crystal  space group  case  functional  calculated energy gap [eV]  measured
Zr2TaSe6  R-3  -  HSE06+D3(BJ)  0.0  -
intermetallic Sr3RhIn3Sn2(10-10) surface  P-62m  6.7 Å thick layer  HISS  0.0  -
SrPtTeO6(11-20) surface  P312  7.9 Å thick layer  DFT-HSE06  2.1  -
SnGeSSe  P21/m  nanosheet, N = 2 layers  HSE06@PBE  1.3  -
barium palladium tin antimonide (BaPd2SnSb)  P21/m  -  BEEF-vdW  0.0  -
ordered W1.5Mo0.5Cr  P4/mmm  -  DFT-HSE06  0.0  -
Ga8P2As4BiSb  I-42m  -  GW (G0W0 from r2SCAN)  1.0  -
potassium vanadium chloride (KVCl6)  Imm2  -  DFT-PBEsol  0.7  -
intermetallic BaLaAu2Sn2(11-20) surface  P-3m1  4.8 Å thick layer  DFT-r2SCAN  0.0  -
intermetallic Sc3RuGa2Al3  P-62m  -  DFT-HSE06  0.0  -
intermetallic Ba5SrLa2In8  I4/mmm  -  DFT-HSE06  0.0  -
CdZnS2  I-42d  (110) surface, 6.0 Å film  DFT-HSE06  3.1  -
gold silicide (Au4Si)  C2221  (110) surface plane, 14.0 Å thick layer  DFT-r2SCAN  0.0  -
sodium aluminum selenide (NaAlSe2)  I4/mcm  (100) surface plane, 11.3 Å thick layer  GW (G0W0 from r2SCAN)  4.4  -
CdZn4S2Te3(010) surface  Cm  8.3 Å thick layer  HISS  3.2  -
intermetallic BaPtAl2(001) surface  Cmcm  3.7 Å thick layer  rMS-RPBEl  0.0  -
ordered Mg0.75Zn0.25O(100) surface  P4/nmm  4.5 Å thick layer  vdW-DF3-opt2  0.3  -
tantalum molybdenum silicide (Ta3MoSi2)  Fmm2  -  r2SCAN+SOC  0.0  -
Mo2WPt12  I4/m  -  BEEF-vdW  0.0  -
intermetallic Mo3Cr(110) surface  P4/mmm  6.5 Å thick layer  vdW-DF3-opt2  0.0  -
intermetallic Nb2In5(100) surface  P4/mbm  5.0 Å thick layer  HSE12s+SOC  0.0  -
YSi2  P6/mmm  -  DFT (LDA)  0.0  YSi2 (phase not stated): band gap = 0 eV (metallic, no gap)
Cd3HgSeS3  Amm2  -  vdW-DF3-opt1  0.2  -
Hf4NbC2N3(110) surface  I4mm  4.5 Å thick layer  DFT-HSE06  0.0  -